Calculations on Bi on Te's site in V2Te2O9 (Fdd2) with the study of a defect in DD-RSH-CAM (with r2SCAN's lattice and size correction) yield a donor ionisation energy E$_{C}$ − E$_{D}$ calculated with DD-RSH-CAM of 3.45 eV, a defect acceptor ionization energy E$_{A}$ − E$_{V}$ from DD-RSH-CAM of 1.69 eV and a min(E$_{T}$ − E$_{V}$, E$_{C}$ − E$_{T}$) for the deepest defect level in DD-RSH-CAM of 1.69 eV.